DFT results

Task: estimate the HSE06 hybrid DFT result for the point defect Ge_Ti⁰ (site 1 of 3) in Ti₃GeO₈ [P2, no. 3] (24-atom host supercell).
Answer: mean outward shift of the defect site's first shell of neighbours -0.039 Å and largest shift of a host atom 0.051 Å

Task: estimate the r2SCAN meta-GGA result for the (110) Ca₂ZnGa₆ surface [C2/m, no. 12] (t_film = 20.1 Å).
Answer: density of states within about 0.2 eV of the Fermi level 0.320 states/eV per atom